Simulation summary

crystal; symmetry; functional; result
Cu5CdSi8O20(OH)4; P1, no. 1; r2SCAN+U+rVV10; area-normalized exfoliation energy 15.5 meV/Å²
Cs2Ni33Ge15; P-3m1; r2SCAN+rVV10; area-normalized exfoliation energy 9.9 meV/Å²
TaMoTe3I; Pmna, no. 53; r2SCAN+rVV10; "area-normalized exfoliation energy 22.3 meV/Å²; ionisation energy of a free-standing layer 4.67 eV; isolated-layer net areal moment density m/A 0 μB per nm²; calculated monolayer Eg,dir − Eg 0.09 eV; calculated Eg(monolayer) − Eg(bulk) 0.36 eV"
CoMoTeO6; P2_12_12, no. 18; r2SCAN+U+rVV10; area-normalized exfoliation energy 34.2 meV/Å²
In4Bi3Te; P4mm, no. 99; r2SCAN+rVV10; "area-normalized exfoliation energy 28.9 meV/Å²; non-dispersion part of the exfoliation energy 13.1 meV/Å²"
SbSe2; C2/m, no. 12; r2SCAN+rVV10; area-normalized exfoliation energy 17.8 meV/Å²
Ta3S4; P3m1, no. 156; r2SCAN+rVV10; "area-normalized exfoliation energy 26.2 meV/Å²; non-dispersion part of the exfoliation energy 1 meV/Å²"
HgPd2Te6; R-3; r2SCAN+rVV10; "area-normalized exfoliation energy 41.9 meV/Å²; non-dispersion part of the exfoliation energy 24.6 meV/Å²"
KCr2Te4; R-3m, no. 166; r2SCAN+rVV10; "area-normalized exfoliation energy 30.9 meV/Å²; non-dispersion part of the exfoliation energy 14.7 meV/Å²"
Mo9S2; I4/mmm, no. 139; r2SCAN+rVV10; "area-normalized exfoliation energy 35.7 meV/Å²; non-dispersion part of the exfoliation energy 8 meV/Å²"
Ta7S12; P-31m; r2SCAN+rVV10; "area-normalized exfoliation energy 27.1 meV/Å²; non-dispersion part of the exfoliation energy 5.9 meV/Å²"
InGaS3; R3m; r2SCAN+rVV10; area-normalized exfoliation energy 21.9 meV/Å²
Li2Ca(CO3)2·2H2O; P2_1/c, no. 14; r2SCAN+rVV10; area-normalized exfoliation energy 45.5 meV/Å²
Nb7S12F; P31m, no. 157; r2SCAN+rVV10; area-normalized exfoliation energy 5.7 meV/Å²
TeSO6; C2/m, no. 12; r2SCAN+D4; "area-normalized exfoliation energy 13.9 meV/Å²; non-dispersion part of the exfoliation energy 2.4 meV/Å²"
portlandite Ca(OH)2; -; r2SCAN+rVV10; "area-normalized exfoliation energy 29.2 meV/Å²; non-dispersion part of the exfoliation energy 18.0 meV/Å²"
Ir9(NH3)2(AsS)9; P2_1, no. 4; rev-vdW-DF2; area-normalized exfoliation energy 17.8 meV/Å²
CrCl2; C2/m; r2SCAN+U+rVV10; area-normalized exfoliation energy 12.4 meV/Å²
Co9Ti3Si16B2O50; P1, no. 1; r2SCAN+U+rVV10; area-normalized exfoliation energy 4.3 meV/Å²
ZrSb3; Pmc2_1, no. 26; r2SCAN+D4; "area-normalized exfoliation energy 32.3 meV/Å²; non-dispersion part of the exfoliation energy 15.9 meV/Å²"
Hf3Te2; I4/mmm, no. 139; r2SCAN+D4; area-normalized exfoliation energy 20.4 meV/Å²